r2SCAN run on hexagonal Ba5Ga5Cd (space group P-6m2, hexagonal) finished: volume per atom = 31.8 A^3/atom